GGA-PBEsol gives infinite-layer SrCuO2 in P4/mmm (-0.8% biaxial strain in the (001) plane) a near-Fermi-level density of states (DOS, window half-width ≈ 0.2 eV) of 0.173 states/eV per atom, a ⟨vF⟩ of 6.884 10⁵ m/s, an E_strain of 2.125 meV/atom and a mean biaxial stress (tension positive) of -3.067 GPa. r²SCAN+rVV10 predicts that AgNi2AlO4 in I-42m (+2.4% biaxial strain in the (110) plane) has an atomic volume of 11.6 Å^3/atom. r²SCAN gives BaSrCdB2O6 in Cm a ΔEf of -2.70 eV atom⁻¹. r²SCAN predicts that sodium silver fluoride (NaAgF6) in R-3m, rhombohedral (at 1.5 gigapascals) has an atomic volume of 12.6 Å^3/atom.